Simulation summary

| Formula | Space group | Case | experiment | Functional | Remark | Surface energy [J/m²] |
|---|---|---|---|---|---|---|
| TiO2(B) | C2/m | (001) surface, 18.8 Å film | TiO2 (rutile, P42/mnm): mean surface energy = 2.2 J/m² (anhydrous surface) | GGA-PBEsol | - | 0.5 |
| trigonal silicon dicarbide (SiC2) | P-3m1 | (11-20) facet, film thickness 4.4 Å | - | RPBE | doubtful: it includes the strain energy of another functional's geometry | 1.5 |
| (110) zinc-blende aluminum phosphide surface | - | film thickness 11.7 Å | - | r²SCAN | doubtful: it includes the strain energy of another functional's geometry | 1.0 |
| (001) orthorhombic ordered W0.5Mo0.5 surface | Imma | film thickness 4.5 Å | - | EAM (force field) | - | 2.4 |
| (100) tetragonal Ga2AlAs2Sb surface | I-4m2 | film thickness 6.3 Å | - | GGA-PBE | - | 0.6 |
| (001) fcc lanthanum surface | - | film thickness 10.3 Å | - | SevenNet-0 (machine-learned potential) | - | 0.4 |
| (11-20) trigonal TiMoC surface | P3m1 | film thickness 4.5 Å | - | GGA-PBE | doubtful: it includes the strain energy of another functional's geometry | 3.0 |
| CsPbBr3 | I4/mcm | (100) surface, 4.1 Å film | - | PBE+D3 | doubtful: it includes the strain energy of another functional's geometry | 0.3 |
| carobbiite (potassium fluoride) | - | (001) facet, film thickness 5.4 Å | - | TPSS | doubtful: it includes the strain energy of another functional's geometry | 0.2 |
| orthorhombic tin (Sn) | Cmce | (001) facet, film thickness 6.5 Å | Sn (I41/amd): mean surface energy = 0.685 J/m² (in Sn vapour, wire stretching) | MACE-MPA-0 (machine-learned potential) | - | 0.3 |
| (110) tetragonal TaTiC2 surface | P4/mmm | film thickness 11.0 Å | - | GGA-PBEsol | doubtful: it includes the strain energy of another functional's geometry | 1.9 |
| (11-20) trigonal TaNbCN surface | P3m1 | film thickness 9.0 Å | - | MACE-MPA-0 (machine-learned potential) | - | 2.4 |
| FeCo2Ni2 | C2/m | (100) surface, 7.1 Å film | - | MEAM (force field) | - | 2.1 |
| (110) tetragonal MnFeCo2 surface | P4mm | film thickness 3.4 Å | - | DFT-LDA | doubtful: it includes the strain energy of another functional's geometry | 3.8 |
| C49 HfSi2 | Cmcm | (001) surface, 7.3 Å film | - | GGA-PBEsol | - | 1.7 |
| (110) tetragonal ordered Mg0.75Zn0.25O surface | P4/mmm | film thickness 4.2 Å | - | GGA-PBEsol | - | 0.9 |
| hcp Ni | P63/mmc | (0001) surface, 8.0 Å film | Ni (Fm-3m): mean surface energy = 2.385 J/m² (high temperature, printed temperature unit doubtful) | vdW-DF-C09 | doubtful: it includes the strain energy of another functional's geometry | 2.7 |
| Ru2PtNi | Pmmm | (110) surface, 4.3 Å film | - | MACE-MPA-0 (machine-learned potential) | - | 1.8 |
| NiAs-type CrTe | P63/mmc | (10-10) surface, 10.5 Å film | - | DFT-LDA | doubtful: it includes the strain energy of another functional's geometry | 0.8 |
| (11-20) trigonal Ga2NP surface | P3m1 | film thickness 7.0 Å | - | PBE+D3(BJ) | doubtful: it includes the strain energy of another functional's geometry | 0.6 |
| (001) monoclinic TiGeSi surface | C2/c | film thickness 10.8 Å | - | DFT-LDA | doubtful: it includes the strain energy of another functional's geometry | 2.0 |
| (110) orthorhombic MnCo2Au surface | Pmm2 | film thickness 6.4 Å | - | GGA-PBE | - | 1.5 |
| (100) monoclinic TiTa2W3 surface | P2/m | film thickness 11.2 Å | - | PET-OMAD-S (machine-learned potential) | - | 3.2 |
| (010) orthorhombic AgTlTe surface | Pnma | film thickness 9.9 Å | - | DFT-LDA | doubtful: it includes the strain energy of another functional's geometry | 0.4 |
| (110) orthorhombic ordered Hf0.5Ti0.5Si2 surface | F222 | film thickness 8.5 Å | - | GGA-PBEsol | - | 2.4 |
| gamma-TiCu | P4/nmm | (110) surface, 8.8 Å film | - | EAM (force field) | - | 1.5 |
| orthorhombic tridymite (SiO2) | C2221 | (110) surface, 8.7 Å film | SiO2 (phase not stated): mean surface energy = 0.307 J/m² (silica) | GGA-PBE | doubtful: it includes the strain energy of another functional's geometry | 1.2 |
| CoAg | P4/nmm | (110) surface, 5.8 Å film | - | GGA-PBEsol | - | 1.6 |
| CoPdSi2 | P21 | (001) surface, 9.2 Å film | - | r²SCAN | doubtful: it includes the strain energy of another functional's geometry | 1.3 |
| (100) ferroelectric orthorhombic zirconia surface | - | film thickness 5.2 Å | ZrO2 (amorphous): mean surface energy = 0.7 J/m² (surface enthalpy, derived from experimental data) | DFT-LDA | - | 1.6 |
| HfZr2TiN2 | Amm2 | (010) surface, 3.8 Å film | - | GGA-PBE | - | 2.1 |
| (110) zinc-blende gallium bismuthide surface | - | film thickness 9.0 Å | - | r²SCAN+rVV10 | doubtful: it includes the strain energy of another functional's geometry | 0.5 |